At the r²SCAN level, CuAlO2 (No. 119) shows a calculated bandgap energy of 1.89 eV.